Ta5 W3 (P4/mmm, tetragonal), -1.6% axial strain in the [001] direction by r2SCAN → theoretical band gap 0.00 eV
Fe2 Ir1 Mn3 Si6 (C2/m, monoclinic) by r2SCAN → mean distance from the Fe site to its 14 nearest neighbours 2.563 Å